orthorhombic TlFeO3 (space group No. 62); r²SCAN+U; density: 8.94 g/cm³; energy above competing phases: 30 meV/atom
Na2CaTiO4 (space group Pmn21); r²SCAN+U; density: 2.83 g/cm³; energy above competing phases: 47 meV/atom
hexagonal NbMnP (space group No. 189); DFT-r2SCAN; density: 7.28 g/cm³; cohesive energy: 5.18 eV/atom; states at Fermi level: 0.436 per eV per atom
CeNi4IrAs3 (space group Cmc21); DFT-PBE; density: 9.45 g/cm³; energy above competing phases: 51 meV/atom; cohesive energy: 4.91 eV/atom; states at Fermi level: 1.11 per eV per atom